Calculated properties

Within r²SCAN+rVV10, a-SiO₀.₃₈N₁.₀₈ (remark: a learned potential made the glass) is found to have a mass density ρm of 2.927 g/cm3, an elastic modulus of 211 GPa, an average cation coordination of 4.02, an average bond distance of 1.719 angstrom and a formation energy relative to the pure elements of -1.47 eV/atom.

Within DFT (r2SCAN), Co₇₄P₂₁Ga₅ amorphous alloy (remark: a learned potential made the glass) is found to have a mass density ρm of 8.034 g/cm3, a mean number of nearest neighbours of 11.8, an average bond distance of 2.485 angstrom and a formation energy relative to the pure elements of -0.129 eV/atom.

Within r²SCAN+rVV10, amorphous 75SnO₂–13.1Ga₂O₃–11.9Al₂O₃ (mol%) (remark: a learned potential made the glass) is found to have a mass density ρm of 5.886 g/cm3, an elastic modulus of 135 GPa, an average cation coordination of 5.42, an average bond distance of 1.999 angstrom and a formation energy relative to the pure elements of -2.04 eV/atom.

a-Ge₂₅Se₆₁S₁₄ was studied in r²SCAN+rVV10 (remark: a learned potential made the glass), where its mass density ρm equals 3.825 g/cm3, its elastic modulus equals 13.1 GPa, its mean number of nearest neighbours equals 2.50, its average bond distance equals 2.343 angstrom and its formation energy relative to the pure elements equals -0.152 eV/atom.

Within r²SCAN+rVV10, amorphous 56.1In₂O₃–24.4ZnO–6.5Ga₂O₃–13SnO₂ (mol%) (remark: a learned potential made the glass) is found to have a mass density ρm of 6.611 g/cm3, an elastic modulus of 106 GPa, an average cation coordination of 5.38, an average bond distance of 2.117 angstrom and a formation energy relative to the pure elements of -1.76 eV/atom.

a-As₁₉Te₆₂.₄S₁₈.₆ was studied in a learned potential, where its ρ_mass equals 5.122 g/cm3, its number density n equals 30.91 atoms/nm³ and its mean number of nearest neighbours per atom equals 2.46.

Within r²SCAN+rVV10, amorphous Ge16Sb11Se73 (remark: a learned potential made the glass) is found to have a mass density ρm of 4.559 g/cm3, an elastic modulus of 16.1 GPa, a mean number of nearest neighbours of 2.45, an average bond distance of 2.448 angstrom and a formation energy relative to the pure elements of -0.134 eV/atom.

Within r²SCAN+rVV10, amorphous 80.2ZnO–12In₂O₃–7.8Ga₂O₃ (mol%) (remark: a learned potential made the glass) is found to have a mass density ρm of 5.786 g/cm3, an elastic modulus of 94.1 GPa, an average cation coordination of 4.41, an average bond distance of 2.011 angstrom and a formation energy relative to the pure elements of -1.65 eV/atom.

Within r²SCAN+rVV10, a-Al₀.₅₄La₀.₄₆O₁.₃₉N₀.₀₇₃ (remark: a learned potential made the glass) is found to have a mass density ρm of 4.767 g/cm3, an elastic modulus of 95.0 GPa, an average cation coordination of 5.33, an average bond distance of 2.205 angstrom and a formation energy relative to the pure elements of -3.36 eV/atom.

Within r²SCAN+rVV10, amorphous In72Ga15Hf13 oxide (remark: a learned potential made the glass) is found to have a mass density ρm of 7.037 g/cm3, an elastic modulus of 115 GPa, an average cation coordination of 5.55, an average bond distance of 2.117 angstrom and a formation energy relative to the pure elements of -2.09 eV/atom.

Within r²SCAN+rVV10, amorphous 31.6Al₂O₃–36.8HfO₂–31.6SiO₂ (mol%) (remark: a learned potential made the glass) is found to have a mass density ρm of 4.808 g/cm3, an elastic modulus of 127 GPa, an average cation coordination of 4.87, an average bond distance of 1.874 angstrom and a formation energy relative to the pure elements of -3.27 eV/atom.

Within r²SCAN+rVV10, amorphous Si62P20Zn18 oxide (remark: a learned potential made the glass) is found to have a mass density ρm of 2.667 g/cm3, an elastic modulus of 59.0 GPa, an average cation coordination of 4.01, an average bond distance of 1.668 angstrom and a formation energy relative to the pure elements of -2.64 eV/atom.

amorphous 77Ta₂O₅–23Y₂O₃ (mol%) was studied in r²SCAN+rVV10 (remark: a learned potential made the glass), where its mass density ρm equals 7.459 g/cm3, its elastic modulus equals 95.4 GPa, its average cation coordination equals 5.98, its average bond distance equals 2.061 angstrom and its formation energy relative to the pure elements equals -3.22 eV/atom.

a-Ge₂₂Sb₁₀Se₃₉Te₂₉ was studied in r²SCAN+rVV10 (remark: a learned potential made the glass), where its mass density ρm equals 4.894 g/cm3, its elastic modulus equals 17.3 GPa, its mean number of nearest neighbours equals 2.59, its average bond distance equals 2.555 angstrom and its formation energy relative to the pure elements equals -0.104 eV/atom.

Within a learned potential, amorphous Sb12Ge5Se56.4S26.6 is found to have a ρ_mass of 3.920 g/cm3 and a number density n of 33.09 atoms/nm³.

amorphous Si50Ba34Zr16 oxide was studied in r²SCAN+rVV10 (remark: a learned potential made the glass), where its mass density ρm equals 4.085 g/cm3, its elastic modulus equals 56.0 GPa, its average cation coordination equals 5.60, its average bond distance equals 2.272 angstrom and its formation energy relative to the pure elements equals -3.24 eV/atom.

Within r²SCAN+rVV10, amorphous 44.4La₂O₃–26.5Ta₂O₅–15.4MgO–13.7HfO₂ (mol%) (remark: a learned potential made the glass) is found to have a mass density ρm of 7.047 g/cm3, an elastic modulus of 92.6 GPa, an average cation coordination of 6.47, an average bond distance of 2.296 angstrom and a formation energy relative to the pure elements of -3.51 eV/atom.

amorphous hafnium yttrium oxynitride (Y/(Hf+Y) = 0.33, N/(N+O) = 0.28) was studied in r²SCAN+rVV10 (remark: a learned potential made the glass), where its mass density ρm equals 8.165 g/cm3, its elastic modulus equals 137 GPa, its average cation coordination equals 5.99, its average bond distance equals 2.186 angstrom and its formation energy relative to the pure elements equals -3.17 eV/atom.

a-Mo₇₈Ti₁₇N₅ was studied in DFT (r2SCAN) (remark: a learned potential made the glass), where its mass density ρm equals 8.856 g/cm3, its mean number of nearest neighbours equals 12.6, its average bond distance equals 2.862 angstrom and its formation energy relative to the pure elements equals 0.133 eV/atom.

Within r²SCAN+rVV10, amorphous 89ZrO₂–4.7Ta₂O₅–6.3SiO₂ (mol%) (remark: a learned potential made the glass) is found to have a mass density ρm of 5.664 g/cm3, an elastic modulus of 139 GPa, an average cation coordination of 6.39, an average bond distance of 2.107 angstrom and a formation energy relative to the pure elements of -3.56 eV/atom.

Within r²SCAN+rVV10, amorphous Al74Si26 oxynitride with 43% N (remark: a learned potential made the glass) is found to have a mass density ρm of 3.030 g/cm3, an elastic modulus of 180 GPa, an average cation coordination of 4.19, an average bond distance of 1.807 angstrom and a formation energy relative to the pure elements of -2.28 eV/atom.

amorphous In80Zn20 oxide was studied in r²SCAN+rVV10 (remark: a learned potential made the glass), where its mass density ρm equals 6.726 g/cm3, its elastic modulus equals 114 GPa, its average cation coordination equals 5.36, its average bond distance equals 2.139 angstrom and its formation energy relative to the pure elements equals -1.74 eV/atom.

Within r²SCAN+rVV10, amorphous 92.5SiO₂–7.5B₂O₃ (mol%) (remark: a learned potential made the glass) is found to have a mass density ρm of 2.174 g/cm3, an elastic modulus of 59.0 GPa, an average cation coordination of 3.86, an average bond distance of 1.594 angstrom and a formation energy relative to the pure elements of -2.92 eV/atom.

Within r²SCAN+rVV10, amorphous 93SiO₂–7ZrO₂ (mol%) (remark: a learned potential made the glass) is found to have a mass density ρm of 2.414 g/cm3, an elastic modulus of 66.2 GPa, an average cation coordination of 4.07, an average bond distance of 1.652 angstrom and a formation energy relative to the pure elements of -3.00 eV/atom.

a-Ge₄₉S₄₀Se₁₁ was studied in r²SCAN+rVV10 (remark: a learned potential made the glass), where its mass density ρm equals 3.909 g/cm3, its elastic modulus equals 34.1 GPa, its mean number of nearest neighbours equals 2.96, its average bond distance equals 2.389 angstrom and its formation energy relative to the pure elements equals -0.159 eV/atom.

Within r²SCAN+rVV10, amorphous Zr64Si20Hf16 oxynitride with 15% N (remark: a learned potential made the glass) is found to have a mass density ρm of 5.585 g/cm3, an elastic modulus of 137 GPa, an average cation coordination of 5.92, an average bond distance of 2.077 angstrom and a formation energy relative to the pure elements of -3.20 eV/atom.

Within r²SCAN+rVV10, a-Al₀.₅₃Si₀.₂₅B₀.₂₂O₁.₂₆₄N₀.₂₄₁ (remark: a learned potential made the glass) is found to have a mass density ρm of 2.793 g/cm3, an elastic modulus of 127 GPa, an average cation coordination of 4.04, an average bond distance of 1.711 angstrom and a formation energy relative to the pure elements of -2.66 eV/atom.

Within r²SCAN+rVV10, amorphous 77Ga₂O₃–23SnO₂ (mol%) (remark: a learned potential made the glass) is found to have a mass density ρm of 5.510 g/cm3, an elastic modulus of 119 GPa, an average cation coordination of 4.78, an average bond distance of 1.921 angstrom and a formation energy relative to the pure elements of -1.97 eV/atom.

amorphous In69Ga23Ge8 oxide was studied in r²SCAN+rVV10 (remark: a learned potential made the glass), where its mass density ρm equals 6.405 g/cm3, its elastic modulus equals 110 GPa, its average cation coordination equals 5.35, its average bond distance equals 2.086 angstrom and its formation energy relative to the pure elements equals -1.83 eV/atom.

amorphous 57.1ZnO–16.1In₂O₃–18.6SiO₂–8.1Ga₂O₃ (mol%) was studied in r²SCAN+rVV10 (remark: a learned potential made the glass), where its mass density ρm equals 5.419 g/cm3, its elastic modulus equals 95.4 GPa, its average cation coordination equals 4.60, its average bond distance equals 1.982 angstrom and its formation energy relative to the pure elements equals -1.96 eV/atom.

amorphous 69Al₂O₃–17Nb₂O₅–14Sc₂O₃ (mol%) was studied in r²SCAN+rVV10 (remark: a learned potential made the glass), where its mass density ρm equals 3.734 g/cm3, its elastic modulus equals 146 GPa, its average cation coordination equals 5.06, its average bond distance equals 1.904 angstrom and its formation energy relative to the pure elements equals -3.22 eV/atom.

Within r²SCAN+rVV10, a-As₃₀Ge₂₇Se₄₃ (remark: a learned potential made the glass) is found to have a mass density ρm of 4.533 g/cm3, an elastic modulus of 23.3 GPa, a mean number of nearest neighbours of 2.84, an average bond distance of 2.436 angstrom and a formation energy relative to the pure elements of -0.0771 eV/atom.